oxygen on Al(111); HSE06 (our DFT code, free layers: 2, k points: 12, layers: 4); O adsorption energy at 1/4 ML: -4.41 eV; change in work function at 1/4 ML: -0.10 eV
O-covered Co(0001) under a strain of -2%; r²SCAN (our DFT code, free layers: 2, k points: 12, layers: 4); O adsorption energy at 1/4 ML: -2.67 eV; O adsorption energy from 1/4 to 1/2 ML: -1.73 eV
oxygen on a monolayer of Re on W on Mo(110) at +0.6% strain; the mean of r²SCAN and BEEF-vdW; O adsorption energy at 1/4 ML: -3.39 eV; energy of swapping the top two layers under oxygen: -0.12 eV/atom
atomic oxygen on the Pt monolayer supported on Ir(111) at a strain of +4.5%; the mean of r²SCAN and BEEF-vdW; O adsorption energy at 1/4 ML: -0.99 eV; upright O vibration at 1/4 ML: 413 cm⁻¹; energy of swapping the top two layers under oxygen: -0.010 eV/atom
O on the Ir(111)-supported Pd monolayer with an interlayer of Rh; the mean of r²SCAN and BEEF-vdW; O adsorption energy at 1/4 ML: -0.99 eV; change in work function at 1/4 ML: 0.79 eV; energy of swapping the top two layers under oxygen: -0.11 eV/atom
oxygen on a monolayer of Rh on Ru on Os(0001); HSE06 (our DFT code, free layers: 2, k points: 12, layers: 4, vacuum ang: 18); O adsorption energy at 1/4 ML: -1.84 eV; change in work function at 1/4 ML: 0.72 eV
oxygen on a monolayer of Cu on Pd on Cu(111) at +5% strain; the mean of r²SCAN and BEEF-vdW; O adsorption energy at 1/4 ML: -2.01 eV; energy of swapping the top two layers under oxygen: 0.45 eV/atom
O-covered Ta(110) under a strain of -2%; BEEF-vdW (Quantum ESPRESSO, free layers: 3, k points: 12, layers: 6); O adsorption energy at 1/4 ML: -4.74 eV; change in work function at 1/4 ML: -0.12 eV
O-covered Pt(111) under a strain of +2.4%; r²SCAN (VASP, free layers: 2, k points: 12, layers: 4); O adsorption energy at 1/4 ML: -1.44 eV
O on Al–Os–Al(111); the mean of r²SCAN and BEEF-vdW; O adsorption energy at 1/4 ML: -4.52 eV; change in work function at 1/4 ML: 0.46 eV; energy of swapping the top two layers under oxygen: 1.9 eV/atom
oxygen on a -2% strained tantalum (110) surface with a layer of iridium just beneath the top atomic layer; r²SCAN (VASP); O adsorption energy at 1/4 ML: -5.26 eV; O adsorption energy from 1/4 to 1/2 ML: -4.94 eV; O adsorption energy from 1/2 to 1 ML: -4.29 eV
O-covered Ir(111) under a strain of +5%; RPA (VASP); O adsorption energy at 1/4 ML: -1.65 eV; O adsorption energy from 1/4 to 1/2 ML: -1.39 eV
O-covered Fe(110) under a strain of +3%; the mean of r²SCAN and BEEF-vdW; O adsorption energy at 1/4 ML: -3.45 eV; O adsorption energy from 1/4 to 1/2 ML: -2.43 eV; O adsorption energy from 1/2 to 1 ML: -1.47 eV; change in work function at 1/4 ML: 0.58 eV; upright O vibration at 1/4 ML: 461 cm⁻¹; energy of swapping the top two layers under oxygen: 0.00 eV/atom
O-covered Re(0001) under a strain of -3%; BEEF-vdW (VASP, free layers: 3, k points: 12, layers: 6); O adsorption energy at 1/4 ML: -3.16 eV; O adsorption energy from 1/4 to 1/2 ML: -3.10 eV; O adsorption energy from 1/2 to 1 ML: -2.71 eV
O-covered Rh(111) under a strain of +3%; HSE06 (our DFT code, free layers: 2, k points: 12, layers: 4); O adsorption energy at 1/4 ML: -2.02 eV; change in work function at 1/4 ML: 0.64 eV
O/Rh(1 ML)/Os/Pt(111) (ε = +2%); HSE06 (VASP, free layers: 2, layers: 4); O adsorption energy at 1/4 ML: -1.74 eV; O adsorption energy from 1/4 to 1/2 ML: -1.38 eV; change in work function at 1/4 ML: 1.13 eV
O-covered Pd(111) under a strain of +1%; r²SCAN (VASP, free layers: 3, k points: 12, layers: 6); O adsorption energy at 1/4 ML: -1.53 eV; upright O vibration at 1/4 ML: 459 cm⁻¹
atomic oxygen on the Co monolayer supported on Ni(111) at a strain of -4%; the mean of r²SCAN and BEEF-vdW; O adsorption energy at 1/4 ML: -2.36 eV; O adsorption energy from 1/4 to 1/2 ML: -1.26 eV; energy of swapping the top two layers under oxygen: 0.099 eV/atom
O-covered Cu(111) under a strain of +2.7%; the mean of r²SCAN and BEEF-vdW; O adsorption energy at 1/4 ML: -1.67 eV; O adsorption energy from 1/4 to 1/2 ML: -0.46 eV; O adsorption energy from 1/2 to 1 ML: 0.95 eV; change in work function at 1/4 ML: 1.01 eV; upright O vibration at 1/4 ML: 431 cm⁻¹; energy of swapping the top two layers under oxygen: 0.00 eV/atom
O-covered Ni(111) under a strain of -3%; r²SCAN (VASP, four layers); O adsorption energy at 1/4 ML: -2.42 eV; change in work function at 1/4 ML: 0.96 eV
O on the Au(111)-supported Rh monolayer with an interlayer of Ag; the mean of r²SCAN and BEEF-vdW; O adsorption energy at 1/4 ML: -3.04 eV; O adsorption energy from 1/4 to 1/2 ML: -2.26 eV; energy of swapping the top two layers under oxygen: 0.83 eV/atom
oxygen on a +2% strained palladium (111) surface with a layer of platinum just beneath the top atomic layer; the mean of r²SCAN and BEEF-vdW; O adsorption energy at 1/4 ML: -1.42 eV; upright O vibration at 1/4 ML: 434 cm⁻¹; energy of swapping the top two layers under oxygen: 0.096 eV/atom
oxygen on a monolayer of Fe on Co on Fe(110) at +3% strain; RPA (GPAW); O adsorption energy at 1/4 ML: -2.81 eV
oxygen on a -3% strained iridium (111) surface with a layer of rhodium just beneath the top atomic layer; r²SCAN (our DFT code, free layers: 2, k points: 12, layers: 4); O adsorption energy at 1/4 ML: -1.61 eV
atomic oxygen on the Rh monolayer supported on Cu(111) at a strain of +6%; the mean of r²SCAN and BEEF-vdW; O adsorption energy at 1/4 ML: -2.29 eV; upright O vibration at 1/4 ML: 503 cm⁻¹; energy of swapping the top two layers under oxygen: 0.086 eV/atom
oxygen on Al_ML/Ta(110); r²SCAN (our DFT code, four layers); O adsorption energy at 1/4 ML: -4.53 eV; upright O vibration at 1/4 ML: 345 cm⁻¹
O-covered Ir monolayer on Ir/Pd(111) under a strain of +0.6%; r²SCAN (VASP, free layers: 2, k points: 18, layers: 4); O adsorption energy at 1/4 ML: -1.86 eV
oxygen on a -2% strained rhenium (0001) surface with a layer of technetium just beneath the top atomic layer; HSE06 (VASP); O adsorption energy at 1/4 ML: -3.57 eV; change in work function at 1/4 ML: 0.27 eV
oxygen on a monolayer of Tc on Pt(111); r²SCAN (VASP, four layers); O adsorption energy at 1/4 ML: -3.99 eV; O adsorption energy from 1/4 to 1/2 ML: -3.56 eV
oxygen on Y(0001) at +2% strain; RPA (VASP, free layers: 2, layers: 4); O adsorption energy at 1/4 ML: -6.61 eV
atomic oxygen on the Pd monolayer supported on Ru(0001) at a strain of -1.3%; RPA (GPAW); O adsorption energy at 1/4 ML: -0.84 eV
oxygen on a monolayer of Pd on Ru on Ir(111); r²SCAN (our DFT code, four layers); O adsorption energy at 1/4 ML: -0.98 eV; O adsorption energy from 1/4 to 1/2 ML: -0.33 eV